First-principles data

1. Mn3NbCd8 (space group P3m1, No. 156), under 10 GPa: MACE-MPA-0 (machine-learned potential) volume per atom 18.5 Å³ per atom
2. Cs2CaSnO4 (space group P-1, No. 2), P-1-ordered: DFT (PBEsol) volume per atom 17.2 Å³ per atom
3. Mo3Ni5 (space group Pmm2, No. 25): PET-OMat-S (machine-learned potential) incompressibility 215 GPa
4. Co11Si5 (space group Pm-3m, No. 221): MACE-MPA-0 (machine-learned potential) volume per atom 10.7 Å³ per atom
5. CeGaO3 (space group R-3c, No. 167): hybrid DFT (HSE06) maximum atom-resolved spin moment 0.978 μ_B
6. La6AgAuO12 (space group C2/m, No. 12), ε_biax = -4.5% in the (001) plane: DFT (PBEsol) volume per atom 14.6 Å³ per atom
7. chalcopyrite CuGaS2 (space group I-42d), -3.6% biaxial strain in the (110) plane: B1WC calculated minimum direct band gap 2.201 eV; vs measured: unstrained CuGaS2 (I-42d): band gap = 2.4 eV
8. BaTiSe3 (space group I4/mcm, No. 140): DFT (r2SCAN) density 5.452 g/cm3, average nearest-neighbor distance ⟨dNN⟩ 2.697 angstrom, a 6.998 angstrom, unit-cell parameter c 10.50 angstrom, mean bond length between the Ti site and its 6 nearest neighbours 2.560 angstrom